DFT results

According to PBEsol, Sr2Y4Au4ZnAgIn6 [Imm2] has a mean atomic volume of 23.0 Å^3/atom.